Computed values

V2Sn (I4/mmm), (100) surface, 6.5 Å film; DFT (PBEsol); surface energy 2.18 J/m2
(11-20)-oriented CsCaSbCl6 surface (P312), 3.5 Å film; HSE06 hybrid DFT; surface energy 0.19 J/m2
La4InGa2 (R-3m), (10-11) surface, 4.5 Å film; HSE06 hybrid DFT (remark: doubtful: it includes the strain energy of another functional's geometry); surface energy 0.82 J/m2
(1 0 0)-oriented Mg2AgAlSe4 surface (I-42m), 5.9 Å film; DFT (PBEsol); surface energy 0.70 J/m2
Ni3AuInBi (P3m1), (11-20) surface, 4.4 Å film; DFT (PBEsol); surface energy 0.89 J/m2
(0 0 1)-oriented orthorhombic nickel monosilicide surface (Pnma), 11.0 Å film; DFT-LDA (remark: doubtful: it includes the strain energy of another functional's geometry); surface energy 2.27 J/m2
(1 0 0)-oriented CaCo2SiP surface (I4mm), 3.8 Å film; r²SCAN+rVV10; surface energy 1.96 J/m2
(0 1 0)-oriented HgZn4Te5 surface (Imm2), 10.9 Å film; MACE-MPA-0+D3(BJ) (machine-learned potential); surface energy 0.41 J/m2
(0 1 0)-oriented CaLaAgTe3 surface (P21/m), 8.7 Å film; DFT-LDA (remark: doubtful: it includes the strain energy of another functional's geometry); surface energy 0.82 J/m2
(1 1 0)-oriented RhCu5 surface (P4/mmm), 5.5 Å film; HSE06 hybrid DFT (remark: doubtful: it includes the strain energy of another functional's geometry); surface energy 1.57 J/m2
(1 0 0)-oriented melilite-type Be2Y2SiO7 surface, 3.6 Å film; r²SCAN+D3(BJ); surface energy 1.64 J/m2
(10-11)-oriented Ta2W3Mo2 surface (R-3m), 11.4 Å film; EAM (force field); surface energy 2.88 J/m2